With LAK on r2SCAN geometries, we obtain for α-Ga2O3 (R-3c) doped with Sn on 6.25% of the Ga sites (2.6×10²¹ cm⁻³) (neutral dopants in a periodic supercell, undoped r2SCAN lattice parameters, without SOC) (remark: not checked against measurements) a shift of the valence band maximum on doping, referenced to the host atomic cores of -0.107 eV, a VBM spectral weight of 97 %, a proportion of the VBM wavefunction residing on Sn of 0.3 %, a CBM shift upon doping, with host-core alignment of -0.223 eV, a fraction of spectral weight preserved at the conduction band edge of 98 % and a percentage contribution of tin to the conduction band minimum (CBM) of 7.8 %.
Calculations on InP (F-43m) with As on 1.56% of the P sites (3.1×10²⁰ cm⁻³) (periodic array of neutral dopants, at the undoped r2SCAN+rVV10 lattice, no spin-orbit coupling) with r2SCAN meta-GGA (remark: not checked against measurements) yield a shift of the valence band maximum on doping, referenced to the host atomic cores of 0.008 eV, a VBM spectral weight of 100 %, a proportion of the VBM wavefunction residing on As of 1.6 %, a CBM shift upon doping, with host-core alignment of 0.000 eV, a fraction of spectral weight preserved at the conduction band edge of 100 % and a percentage contribution of arsenic to the conduction band minimum (CBM) of 0.6 %.
Calculations on AlN (hexagonal, P63mc) with 6.25% Ge occupancy on the Al site (3.0×10²¹ cm⁻³) (neutral dopants in a periodic supercell, undoped r2SCAN lattice parameters, without SOC) with LAK on r2SCAN geometries (remark: not checked against measurements; its carriers are neither clearly free nor bound) yield a shift of the valence band maximum on doping, referenced to the host atomic cores of -0.055 eV, a VBM spectral weight of 98 %, a proportion of the VBM wavefunction residing on Ge of 1.0 % and an exchange splitting of the valence band maximum (minority minus majority spin) of 0.031 eV.
Calculations on α-Ga2O3 (R-3c) with Sb on 1.56% of the Ga sites (6.5×10²⁰ cm⁻³) (periodic array of neutral dopants, at the undoped r2SCAN lattice, no spin-orbit coupling) with r2SCAN meta-GGA (remark: not checked against measurements) yield a shift of the valence band maximum on doping, referenced to the host atomic cores of -0.009 eV, a VBM spectral weight of 98 % and a proportion of the VBM wavefunction residing on Sb of 0.1 %.